Calculated properties

NaBa4Al2B8O18Cl3 in #102 was studied in r2SCAN, for one domain at 0 K, where its size of the longitudinal piezoelectric coefficient d along c equals 2.6 pC/N.
Within r2SCAN, for one domain at 0 K, CsBeB3O6 in #33 is found to have a size of the longitudinal piezoelectric coefficient d along c of 9.9 pC/N.
ScAl13N14 in #143 was studied in r2SCAN, for one domain at 0 K, where its size of the longitudinal piezoelectric coefficient d along c equals 6.5 pC/N.
Within r2SCAN, for one domain at 0 K, Cu3Al13O26H10 in R-3m is found to have a size of the longitudinal piezoelectric coefficient d along c of 23.7 pC/N.
CaGeN2 in #122 was studied in r2SCAN, for one domain at 0 K, where its size of the longitudinal piezoelectric coefficient d along c equals 0.0 pC/N.
Within r2SCAN+rVV10, for one domain at 0 K, Na3TaSeS3 in #161 is found to have a size of the longitudinal piezoelectric coefficient d along c of 24.0 pC/N.
Within r2SCAN, for one domain at 0 K, Na2MgTe2 in #36 is found to have a size of the longitudinal piezoelectric coefficient d along c of 15.9 pC/N.
Within PBEsol+U, for one domain at 0 K, Ba3BiFeTi3O12 in #160 is found to have a size of the longitudinal piezoelectric coefficient d along c of 11.1 pC/N.
GdFeO3 in #161 was studied in r2SCAN+U, for one domain at 0 K, where its size of the longitudinal piezoelectric coefficient d along c equals 30.2 pC/N.
Within r2SCAN, for one domain at 0 K, BaZn3S4 in #121 is found to have a size of the longitudinal piezoelectric coefficient d along c of 0.0 pC/N.
Within r2SCAN, for one domain at 0 K, MgBe3GeN4 in #156 is found to have a size of the longitudinal piezoelectric coefficient d along c of 3.0 pC/N.